Calculated properties

According to PBE+U, Al2Gd5Sb6 (Pbam, no. 55) has a largest spin moment on one atom of 7.060 μB.

At the HSE06@PBE level, ZnMgTe2O8 (P2, no. 3) shows a calculated band gap of 2.8 eV.

According to RPBE, C15 Zn2Zr (Fd-3m, no. 227) (remark: doubtful: it includes the strain energy of another functional's geometry) has a formation energy of -0.4 eV per atom. In experiments on it, the formation enthalpy is -148 kJ/mol, or -0.512 eV/atom (298 K).

At the revPBE level, a 2D sheet of SnZrSe4 (cell parameters taken from ZrSnS4) shows a work function of 5.5 eV.

According to DFT-LDA, C1b CoMnSb has a net magnetic moment of 0.9 μB per atom. Measurements on it find a saturation moment per atom of 1.4 μB (C1b).

At the GGA-PBE level, Sr2NI (R-3m) (on the lattice of Ba2NI) (remark: without LO-TO splitting) shows a highest zone-center phonon frequency of 293 cm⁻¹.

According to GGA-PBE, AlGaIn2P4 (P-4m2, no. 115) (cell parameters taken from In2GaAlAs4) has an elastic Debye temperature of 342.6 K.

According to PET-MAD-S 1.6 (machine-learned potential), Ti3ZrSi4 (Pm, no. 6) has a shear modulus (Hill average) of 93.18 GPa, a Young's modulus (Hill average) of 227.4 GPa, a Poisson's ratio (Hill average) of 0.220, a longitudinal speed of sound in a polycrystal of 7.496 km/s, a transverse speed of sound in a polycrystal of 4.490 km/s and an elastic Debye temperature of 592.0 K.